With r2SCAN meta-GGA, we obtain for Pd3In7 (space group Im-3m) an average linear TEC at T = 1000 K of 14.8 10⁻⁶/K.
With r2SCAN meta-GGA, we obtain for chalcopyrite AgAlS2 an average linear TEC at T = 100 K of 2.6 10⁻⁶/K, an average linear TEC at T = 200 K of 5.5 10⁻⁶/K, an average linear TEC at room temperature of 6.7 10⁻⁶/K, an average linear TEC at T = 400 K of 7.2 10⁻⁶/K, an average linear TEC at T = 500 K of 7.5 10⁻⁶/K and an average linear TEC at T = 700 K of 7.8 10⁻⁶/K.
With r2SCAN meta-GGA, we obtain for La3Pt4Zn4 (space group Immm, No. 71) an average linear TEC at T = 1000 K of 13.4 10⁻⁶/K.
Calculations on TaFeSi (space group Pnma) with r2SCAN meta-GGA yield an average linear TEC at T = 1000 K of 7.6 10⁻⁶/K and an average linear TEC at T = 1300 K of 7.6 10⁻⁶/K.
Calculations on InGaO3 (space group R-3) with r2SCAN meta-GGA yield an average linear TEC at T = 100 K of 2.3 10⁻⁶/K, an average linear TEC at T = 200 K of 5.2 10⁻⁶/K, an average linear TEC at room temperature of 6.8 10⁻⁶/K, an average linear TEC at T = 400 K of 7.6 10⁻⁶/K, an average linear TEC at T = 500 K of 8.1 10⁻⁶/K and an average linear TEC at T = 700 K of 8.5 10⁻⁶/K.
Calculations on In2SbAs (space group P-4m2, No. 115) with r²SCAN+rVV10 yield an average linear TEC at T = 1000 K of 5.6 10⁻⁶/K and an average linear TEC at T = 1300 K of 5.6 10⁻⁶/K.
Calculations on C54 TiGe2 (space group Fddd, No. 70) with r2SCAN meta-GGA yield an average linear TEC at T = 100 K of 7.7 10⁻⁶/K, an average linear TEC at T = 200 K of 11.4 10⁻⁶/K, an average linear TEC at room temperature of 12.4 10⁻⁶/K, an average linear TEC at T = 400 K of 12.9 10⁻⁶/K, an average linear TEC at T = 500 K of 13.1 10⁻⁶/K and an average linear TEC at T = 700 K of 13.3 10⁻⁶/K.
With r2SCAN meta-GGA, we obtain for Sr7Zr(BO3)6 (space group R-3, No. 148) an average linear TEC at T = 200 K of 6.2 10⁻⁶/K, an average linear TEC at room temperature of 7.3 10⁻⁶/K, an average linear TEC at T = 400 K of 8.0 10⁻⁶/K, an average linear TEC at T = 500 K of 8.4 10⁻⁶/K, an average linear TEC at T = 700 K of 8.8 10⁻⁶/K and an average linear TEC at T = 1000 K of 9.2 10⁻⁶/K.
With r2SCAN meta-GGA, we obtain for hexagonal La2O3 (space group P-3m1, No. 164) an average linear TEC at T = 1000 K of 14.4 10⁻⁶/K.
Calculations on rhombohedral LaAlO3 (space group R-3c, No. 167) with r2SCAN meta-GGA yield an average linear TEC at T = 1000 K of 10.2 10⁻⁶/K and an average linear TEC at T = 1300 K of 10.3 10⁻⁶/K.
Calculations on Sr3MgGeN4 (space group Pnna, No. 52) with r2SCAN meta-GGA yield an average linear TEC at T = 1000 K of 12.1 10⁻⁶/K.
Calculations on Zr5Sn3B (space group P63/mcm, No. 193) with r2SCAN meta-GGA yield an average linear TEC at T = 1000 K of 8.5 10⁻⁶/K and an average linear TEC at T = 1300 K of 8.5 10⁻⁶/K.
With r²SCAN+rVV10, we obtain for MgHgZn2Se4 (space group I-42m, No. 121) an average linear TEC at T = 1000 K of 6.4 10⁻⁶/K and an average linear TEC at T = 1300 K of 6.4 10⁻⁶/K.
Calculations on Zr2Si (space group I4/mcm, No. 140) with r2SCAN meta-GGA yield an average linear TEC at T = 100 K of 3.8 10⁻⁶/K, an average linear TEC at T = 200 K of 6.3 10⁻⁶/K, an average linear TEC at room temperature of 7.1 10⁻⁶/K, an average linear TEC at T = 400 K of 7.4 10⁻⁶/K, an average linear TEC at T = 500 K of 7.6 10⁻⁶/K and an average linear TEC at T = 700 K of 7.8 10⁻⁶/K.
Calculations on YSc3O6 (space group Ia-3, No. 206) with r2SCAN meta-GGA yield an average linear TEC at T = 100 K of 1.9 10⁻⁶/K, an average linear TEC at T = 200 K of 5.4 10⁻⁶/K, an average linear TEC at room temperature of 7.1 10⁻⁶/K, an average linear TEC at T = 400 K of 7.9 10⁻⁶/K, an average linear TEC at T = 500 K of 8.3 10⁻⁶/K and an average linear TEC at T = 700 K of 8.7 10⁻⁶/K.
Calculations on InNbO4 (space group P2/c, No. 13) with r2SCAN meta-GGA yield an average linear TEC at T = 100 K of 1.3 10⁻⁶/K, an average linear TEC at T = 200 K of 3.2 10⁻⁶/K, an average linear TEC at room temperature of 4.4 10⁻⁶/K, an average linear TEC at T = 400 K of 5.1 10⁻⁶/K, an average linear TEC at T = 500 K of 5.4 10⁻⁶/K and an average linear TEC at T = 700 K of 5.8 10⁻⁶/K.
Calculations on Ruddlesden-Popper Sr2TiO4 (space group I4/mmm, No. 139) with r2SCAN meta-GGA yield an average linear TEC at T = 100 K of 6.3 10⁻⁶/K, an average linear TEC at T = 200 K of 9.6 10⁻⁶/K, an average linear TEC at room temperature of 11.1 10⁻⁶/K, an average linear TEC at T = 400 K of 11.8 10⁻⁶/K, an average linear TEC at T = 500 K of 12.1 10⁻⁶/K and an average linear TEC at T = 700 K of 12.5 10⁻⁶/K. As measured, Sr2TiO4 (I4/mmm) has a linear thermal expansion coefficient of 12.7 10⁻⁶/K (K2NiF4 type, along c, 298 to 1273 K).
With r²SCAN+rVV10, we obtain for chalcopyrite CdGeAs2 an average linear TEC at T = 1000 K of 6.7 10⁻⁶/K and an average linear TEC at T = 1300 K of 6.8 10⁻⁶/K.
Calculations on Ir3Ge7 (space group Im-3m, No. 229) with r2SCAN meta-GGA yield an average linear TEC at T = 100 K of 6.0 10⁻⁶/K, an average linear TEC at T = 200 K of 8.7 10⁻⁶/K, an average linear TEC at room temperature of 9.4 10⁻⁶/K, an average linear TEC at T = 400 K of 9.7 10⁻⁶/K, an average linear TEC at T = 500 K of 9.9 10⁻⁶/K and an average linear TEC at T = 700 K of 10.1 10⁻⁶/K.
Calculations on Mn2Co21B6 (space group Fm-3m, No. 225) with r2SCAN meta-GGA yield an average linear TEC at T = 1000 K of 14.0 10⁻⁶/K and an average linear TEC at T = 1300 K of 14.0 10⁻⁶/K.
Calculations on chalcopyrite AgAlSe2 with r2SCAN meta-GGA yield an average linear TEC at T = 1000 K of 7.3 10⁻⁶/K and an average linear TEC at T = 1300 K of 7.4 10⁻⁶/K.
Calculations on YNi2B2C (space group I4/mmm, No. 139) with r2SCAN meta-GGA yield an average linear TEC at T = 1300 K of 10.1 10⁻⁶/K.
With r2SCAN meta-GGA, we obtain for Ga7AlP8 (space group F-43m, No. 216) an average linear TEC at T = 1000 K of 6.2 10⁻⁶/K and an average linear TEC at T = 1300 K of 6.3 10⁻⁶/K.
Calculations on LaPt (space group Cmcm, No. 63) with r2SCAN meta-GGA yield an average linear TEC at T = 100 K of 10.4 10⁻⁶/K, an average linear TEC at T = 200 K of 11.5 10⁻⁶/K, an average linear TEC at room temperature of 11.8 10⁻⁶/K, an average linear TEC at T = 400 K of 11.9 10⁻⁶/K, an average linear TEC at T = 500 K of 12.0 10⁻⁶/K and an average linear TEC at T = 700 K of 12.1 10⁻⁶/K.